DFT results

Crystal & Space group & System & Method & Remark & Result \\
\hline
Ba2CoTaO6 & Fm-3m & Sn substituting for Ta, 1 in 4 & PBEsol & - & lattice constant a 7.909 Å; mean distance from the doped site to its 6 nearest neighbours 2.052 Å; change in volume per atom 0.605 % \\
ZrTi2N3 & P-3m1 & - & optB88-vdW & - & density of states within about 0.4 eV of the Fermi level 0.397 states/eV per atom \\
tetragonal HgZnSeTe & P-4m2, No. 115 & Au$_\text{Zn}$ center (next to 4 Se), 1-in-8 replacement & vdW-DF2 & - & theoretical gap between filled and empty levels 0.000 eV \\
Cs2IrCl4Br2 & I4/mmm & (100) slab, 7.4 Å film & CHGNet 0.3.0 (machine-learned potential) & - & surface energy 0.07 J/m² \\
monoclinic ZrF$_{4}$ & P2$_{1}$/c, No. 14 & (001) surface plane, 3.8 Å thick & r²SCAN & - & ionization potential 10.73 eV \\
monoclinic CsSnFBr$_{2}$ & P2$_{1}$/m, No. 11 & (010) surface plane, 8.7 Å thick & HSE06 & doubtful: the cells may differ in a second way, such as a distortion that only some of them made, so their differences needn't come from the stated change & electron affinity 2.12 eV \\
orthorhombic Zr$_{3}$Sn & Cmcm, No. 63 & (001) surface plane, 5.1 Å thick & HSE06 & doubtful: it includes the strain energy of another functional's geometry & surface energy 1.62 J/m² \\
delafossite ScCuO2 & R-3m & Mo substituting for Sc, 1 in 7 & PBEsol & doubtful & net spin moment of the cell 3 μB; largest spin moment on one atom 2.253 μB \\
rhombohedral Ga$_{8}$PAs$_{4}$Sb$_{3}$ & R3m, No. 160 & V$_\text{Ga}^{0}$ center (site 7 of 8), 48-atom supercell, referenced to the pure elements & r2SCAN+D3(BJ) & doubtful: it includes the strain energy of another functional's geometry & defect formation energy 3.80 eV \\
hexagonal Cu$_{3}$Si & P6$_{3}$/mmc, No. 194 & (0001) surface plane, 8.1 Å thick & r²SCAN & - & density of states within about 0.2 eV of the Fermi level 0.261 states/eV per atom \\
Al$_{2}$S$_{3}$ & - & Zn$_\text{Al}$ center (6-fold site) in a sheet, 1-in-8 replacement & LDA & - & net spin moment of the cell 1 μB; largest spin moment on one atom 0.159 μB \\
hexagonal HfPo & P6$_{3}$/mmc, No. 194 & (10-10) surface plane, 12.8 Å thick & r²SCAN & - & surface energy -0.09 J/m² \\